With r2SCAN+rVV10, we obtain for the band of the antisymmetric deformation of CH3 bonded to N (4 modes per cell) at the reacting site after the step N-H* + SiMe2(NMe2)2 → N-SiMe2(NMe2)* + HNMe2 on β-Si₃N₄(0001) surface terminated with 6.0 NH₂ and 6.0 NH per nm² (cell area 1.5 nm²) (remark: such values missed their lab check in r2SCAN+rVV10; the product may have lower forms) a harmonic wavenumber (intensity-weighted mean) of 1487 cm-1 and a harmonic wavenumber with D in place of H of 1069 cm-1.